First-principles data

the gas-phase reaction Si(NEt2)4 + HF → SiF(NEt2)3 + HNEt2 / transition-state theory on ωB97M(2)//PBE0-D3(BJ) (remark: not checked against measurements; the barrier from the reactants' complex may be much higher) / log10 of the pseudo-first-order rate constant in s⁻¹ at 100 Pa of co-reactant and 200 °C -2.7 / log10 of the pseudo-first-order rate constant in s⁻¹ at 100 Pa of co-reactant and 300 °C -1.8 / log10 of the pseudo-first-order rate constant in s⁻¹ at 100 Pa of co-reactant and 400 °C -1.2